{"formula": "Ca₈AuSn₂", "sg": "C2/m", "xc": "DFT (r2SCAN)", "magnetic moment per atom [μB/atom]": 0.1}
{"formula": "Sr₂Mg₅In₃", "sg": "Ibam", "xc": "DFT (r2SCAN)", "average volume per atom [A^3/atom]": 28}
{"formula": "Tl₃SBr", "sg": "C2/m", "xc": "r²SCAN+rVV10", "mean Bader charge on thallium atoms [e]": 0.55, "mean Bader charge on sulfur atoms [e]": -0.97, "mean Bader charge on bromine atoms [e]": -0.67}
{"formula": "Pd₅AgGe", "sg": "P4/mmm", "xc": "DFT (r2SCAN)", "CIE L*": 80, "CIE 1976 a* coordinate": 0.00, "yellowness (b*)": 4, "metric chroma C*_ab": 4}
{"formula": "Ra₂CaOsO₆", "sg": "Fm3̄m", "xc": "DFT (r2SCAN)", "Os 5d orbital occupancy per atom": 5.0, "occupied Os 5d band centre relative to E_F [eV]": -5.29, "O 2p orbital occupancy per atom": 5.1, "occupied O 2p band centre relative to E_F [eV]": -3.42}
{"formula": "TaPt7", "sg": "C2/m", "xc": "DFT (r2SCAN)", "total DOS at the Fermi energy calculated with SOC [per eV per atom]": 0.70, "E_coh with spin-orbit coupling [eV atom⁻¹]": 5.86}
{"formula": "Y₅Rh₄In", "sg": "P4/mmm", "xc": "DFT (r2SCAN)", "⟨V_Bader⟩(Y) [Å³]": 15.3, "⟨V_Bader⟩(Rh) [Å³]": 25.9, "⟨V_Bader⟩(In) [Å³]": 32.9}
{"formula": "YAs₃S₆", "sg": "P2₁/m", "xc": "r²SCAN+rVV10", "electron effective mass m_n* (density of states) [m_e]": 1.3, "CB effective density of states at room temperature [cm^-3]": 3.7e+19, "spacing of the two lowest CBs [eV]": 0.02, "hole effective mass [m_e]": 1.7, "m_h* (DOS) [m_e]": 2.7, "N_v at room temperature [cm^-3]": 1.1e+20}